Computed values

[r2SCAN+rVV10] a 6-atom Ti cluster on bare TaC(100), unreacted with the surface (remark: this method missed its lab check; its magnetic state differs between methods): energy of the heaped or upright form less the flat-lying form = 1.19 eV
[r2SCAN+rVV10] a 2-atom Au cluster on bare ZrN(100), unreacted with the surface (remark: this method missed its lab check; the program warned about an electronic state): energy of the heaped or upright form less the flat-lying form = 1.72 eV
[GGA-PBEsol] a 2-atom Ir cluster on α-cristobalite SiO2(101) with 4.9 NH2 per nm², unreacted with the surface (remark: the same calculation in r2SCAN+rVV10 missed its lab check; may include a change of the surface itself; rests on an intact structure that is metastable against reacting with the surface; the surface is metastable, as it has a lower form): energy of the heaped or upright form less the flat-lying form = 0.63 eV
[rev-vdW-DF2] 5-atom Ta cluster on the hydroxylated α-Al₂O₃(0001) surface (bridging OH density 15.3 nm⁻²), without surface reaction (remark: the same calculation in r2SCAN+rVV10 missed its lab check; rests on an intact structure that is metastable against reacting with the surface; the flat form isn't level): energy of the heaped or upright form less the flat-lying form = -2.96 eV
[HSE06+D3(BJ)//r2SCAN+rVV10] Mo_4 cluster on the clean MgO(100) surface, without surface reaction (remark: the same calculation in r2SCAN+rVV10 missed its lab check; the program warned about an electronic state; the heaped form may be barely stable, or a saddle): energy of the heaped or upright form less the flat-lying form = 1.42 eV
[GGA-PBEsol] Ir6 cluster on freestanding monolayer MoS₂ with one in 16 top S atoms missing, without surface reaction (remark: the same calculation in r2SCAN+rVV10 missed its lab check; the flat form isn't level): energy of the heaped or upright form less the flat-lying form = -1.47 eV
[RPBE] Sn4 cluster on Cu(100), without surface reaction (remark: the same calculation in r2SCAN+rVV10 missed its lab check): energy of the heaped or upright form less the flat-lying form = 0.81 eV
[GGA-PBEsol] Rh_5 cluster on the clean GaN(101̄0) surface, without surface reaction (remark: the same calculation in r2SCAN+rVV10 missed its lab check; a larger cell may hold a lower, longer shape): energy of the heaped or upright form less the flat-lying form = 0.04 eV
[r2SCAN+rVV10] Sn_5 cluster on the clean TiN(100) surface, without surface reaction (remark: this method missed its lab check; a larger cell may hold a lower, longer shape): energy of the heaped or upright form less the flat-lying form = 0.04 eV
[r2SCAN+rVV10] 6-atom Pt cluster on bare β-Mo₂N(001), without surface reaction (remark: this method missed its lab check; the slab's magnetism may be an artefact): energy of the heaped or upright form less the flat-lying form = 0.92 eV
[GGA-PBEsol] a 3-atom Rh cluster on bare TiC(100), unreacted with the surface (remark: the same calculation in r2SCAN+rVV10 missed its lab check; rests on an intact structure that is metastable against reacting with the surface): energy of the heaped or upright form less the flat-lying form = 2.04 eV
[GGA-PBEsol] a 4-atom Sn cluster on Ti(0001), unreacted with the surface (remark: the same calculation in r2SCAN+rVV10 missed its lab check; the program warned about an electronic state; the slab's magnetism may be an artefact): energy of the heaped or upright form less the flat-lying form = 0.76 eV
[rev-vdW-DF2] 3-atom molybdenum nucleus on the clean monoclinic HfO₂(1̄11) surface, without surface reaction (remark: the same calculation in r2SCAN+rVV10 missed its lab check; a much lower form may have been missed; the flat form isn't level): energy of the heaped or upright form less the flat-lying form = 1.26 eV
[HSE06+D3(BJ)//r2SCAN+rVV10] supported Cu_4 cluster on a single layer of WSe₂, without surface reaction (remark: the same calculation in r2SCAN+rVV10 missed its lab check): energy of the heaped or upright form less the flat-lying form = 0.02 eV
[HSE06+D3(BJ)//r2SCAN+rVV10] Au_6 cluster on the clean GaAs(110) surface, without surface reaction (remark: the same calculation in r2SCAN+rVV10 missed its lab check; the flat form isn't level): energy of the heaped or upright form less the flat-lying form = 0.39 eV
[r2SCAN+rVV10] a 6-atom Ti cluster on bare θ-TaN(0001), ending in Ta, unreacted with the surface (remark: this method missed its lab check; a larger cell may hold a lower, longer shape; the slab's magnetism may be an artefact): energy of the heaped or upright form less the flat-lying form = 1.53 eV
[HSE06+D3(BJ)//r2SCAN+rVV10] a 4-atom Rh cluster on monolayer 1T-SnS2, unreacted with the surface (remark: the same calculation in r2SCAN+rVV10 missed its lab check; rests on an intact structure that is metastable against reacting with the surface; the flat form isn't level): energy of the heaped or upright form less the flat-lying form = 1.32 eV
[r2SCAN+rVV10] Ir3 cluster adsorbed on graphene, without surface reaction (remark: this method missed its lab check): energy of the heaped or upright form less the flat-lying form = -0.56 eV
[rev-vdW-DF2] Ir_5 on ML 1T-PtSe₂, without surface reaction (remark: the same calculation in r2SCAN+rVV10 missed its lab check; rests on an intact structure that is metastable against reacting with the surface): energy of the heaped or upright form less the flat-lying form = -1.20 eV
[r2SCAN+rVV10] a 3-atom Pt cluster on monolayer h-BN, unreacted with the surface (remark: this method missed its lab check): energy of the heaped or upright form less the flat-lying form = -1.63 eV
[RPBE] 3-atom Al cluster on Ru(0001), with a full layer of H in fcc hollows, without surface reaction (remark: the same calculation in r2SCAN+rVV10 missed its lab check; rests on an intact structure that is metastable against reacting with the surface; the heaped form may be barely stable, or a saddle): energy of the heaped or upright form less the flat-lying form = 0.85 eV
[HSE06+D3(BJ)//r2SCAN+rVV10] 6-atom Cu cluster on CH₃-terminated Si(111), with one CH₃ per top-layer Si atom, without surface reaction (remark: the same calculation in r2SCAN+rVV10 missed its lab check): energy of the heaped or upright form less the flat-lying form = -0.02 eV
[r2SCAN+rVV10] Pd_3 cluster on the clean AlN(101̄0) surface, without surface reaction (remark: this method missed its lab check): energy of the heaped or upright form less the flat-lying form = 1.32 eV
[r2SCAN+rVV10] a 3-atom Ru cluster on bare RuO2(110), unreacted with the surface (remark: this method missed its lab check; rests on an intact structure that is metastable against reacting with the surface; the slab's magnetism may be an artefact; the heaped form may be barely stable, or a saddle): energy of the heaped or upright form less the flat-lying form = 1.25 eV
[rev-vdW-DF2] a 4-atom Ru cluster on monolayer WS2, unreacted with the surface (remark: the same calculation in r2SCAN+rVV10 missed its lab check): energy of the heaped or upright form less the flat-lying form = -0.94 eV
[RPBE] Cu6 cluster on Rh(111), without surface reaction (remark: the same calculation in r2SCAN+rVV10 missed its lab check): energy of the heaped or upright form less the flat-lying form = 0.70 eV